Q: What does HSE06 give for ordered Hf0.5Zr0.5CuGa (P-6m2) (ordering with P-6m2 symmetry, 75% of pairs unlike) (remark: doubtful: it includes the strain energy of another functional's geometry)?
A: The energy per atom referenced to the P-6m2-ordered phase with 50% unlike pairs is -13.51 meV per atom.